First-principles data

MgAgSe2O6 (space group C2/m)
functional: r²SCAN+D3(BJ)
DOS near EF (about ±0.4 eV): 0.214 states/eV per atom

LaPd6Bi (space group P4/mmm), neutral Pd vacancy (next to 4 La and 8 Pd), 32-atom cell
functional: PBEsol
DOS near EF (about ±0.4 eV): 0.378 states/eV per atom

In2Al2N3P (space group Pm), neutral vacancy on the nitrogen sublattice (V_N) (site 1 of 3), 32-atom supercell
functional: PBEsol
DOS near EF (about ±0.4 eV): 0.130 states/eV per atom

NaCu4S4 (space group P-3m1), sulfur-site chlorine (Cl_S) (next to 3 Cu and 1 S), x_Cl = 6.25%
functional: r2SCAN
DOS near EF (about ±0.4 eV): 0.362 states/eV per atom

ordered PtS0.75Se0.75Te0.5 (space group Cm)
functional: HSE06+D3(BJ)
DOS near EF (about ±0.4 eV): 0.172 states/eV per atom

Pd3In2S2 (space group R-3m), neutral interstitial oxygen atom (O_i), 28-atom supercell
functional: PBEsol
DOS near EF (about ±0.4 eV): 0.399 states/eV per atom

TaMoN (space group P4/nmm), molybdenum-site manganese (Mn_Mo), 1 of 8 replaced
functional: HLE17
DOS near EF (about ±0.4 eV): 0.375 states/eV per atom

ordered Ta0.5Nb0.5Pd3 (space group P-6m2)
functional: LDA (VWN)
DOS near EF (about ±0.4 eV): 0.515 states/eV per atom

ordered TiMoS3.5Te0.5 (space group P3m1), titanium-site bismuth (Bi_Ti) (3-fold site), 1 of 8 replaced
functional: r2SCAN
DOS near EF (about ±0.4 eV): 0.305 states/eV per atom
electron spin polarization in an energy window around EF: 7.21 %
maximum local spin moment: 0.302 μ_B

CoIrCu4In6 (space group C2/m)
functional: PBEsol
DOS near EF (about ±0.4 eV): 0.366 states/eV per atom
Hill shear modulus: 27.46 GPa
polycrystalline Young's modulus (Hill): 76.72 GPa
ω_max(Γ) of the simulation cell: 180.1 cm-1
Poisson's ratio (Voigt–Reuss–Hill average): 0.397
longitudinal sound velocity vl (polycrystalline): 3.947 km/s

ordered CaAg2Sn0.5Ge1.5 (space group Amm2)
functional: PBEsol
DOS near EF (about ±0.4 eV): 0.331 states/eV per atom
alloy formation enthalpy from the I4/mmm parent compounds CaAg2Ge2 and CaAg2Sn2: 7.145 meV atom⁻¹

PtAuBi6 (space group C2/m)
functional: optB88-vdW
DOS near EF (about ±0.4 eV): 0.485 states/eV per atom

Cd4SnS4Se (space group R3m), neutral Cd-on-S antisite (site 1 of 4), 30-atom cell
functional: TM
DOS near EF (about ±0.4 eV): 0.212 states/eV per atom

ordered Ta2.75Nb0.25Cr (space group Pm-3m)
functional: r²SCAN-L
DOS near EF (about ±0.4 eV): 1.253 states/eV per atom

TaNbN (space group P-3m1), W substituting for Nb, 1 in 8
functional: r2SCAN
DOS near EF (about ±0.4 eV): 0.439 states/eV per atom

La2MnAuN (space group P4/mmm)
functional: r²SCAN+rVV10
DOS near EF (about ±0.4 eV): 0.650 states/eV per atom
electron spin polarization in an energy window around EF: -9.63 %
maximum local spin moment: 3.409 μ_B

TiRhCo2 (space group P4/mmm)
functional: r²SCAN+rVV10
DOS near EF (about ±0.4 eV): 1.102 states/eV per atom

TaRu3B (space group Pm-3m)
functional: HSE06
DOS near EF (about ±0.4 eV): 0.201 states/eV per atom

YGa6 (space group P4/nbm), neutral yttrium-on-gallium antisite defect (Y_Ga) (5-fold site), 28-atom supercell
functional: vdW-DF3-opt1
DOS near EF (about ±0.4 eV): 0.337 states/eV per atom

TaW3S2Se6 (space group P-6m2), neutral Se-on-S antisite, 48-atom cell
functional: LDA
DOS near EF (about ±0.4 eV): 0.192 states/eV per atom

Hf2Zr2WC5 (space group R3m), hafnium-site titanium (Ti_Hf) (site 2 of 2), x_Ti = 16.7%
functional: r2SCAN
remark: doubtful: the cells may differ in a second way, such as a distortion that only some of them made, so their differences needn't come from the stated change
DOS near EF (about ±0.4 eV): 0.192 states/eV per atom

CoPd3Ni4 (space group C2/m)
functional: HSE06
remark: doubtful: the run may have ended in a false, metastable or unconverged electronic or spin state
DOS near EF (about ±0.4 eV): 0.354 states/eV per atom
electron spin polarization in an energy window around EF: -39.60 %

Ba3Ni2O6 (space group I4/mmm), nickel-site cobalt (Co_Ni), 1 of 8 replaced
functional: HSE06
remark: doubtful: the cell isn't fully relaxed
DOS near EF (about ±0.4 eV): 0.176 states/eV per atom
electron spin polarization in an energy window around EF: 56.89 %
M_tot per cell: 13 μ_B
maximum local spin moment: 3.164 μ_B

Y7Pd2Se2 (space group Imm2)
functional: rev-vdW-DF2
DOS near EF (about ±0.4 eV): 0.915 states/eV per atom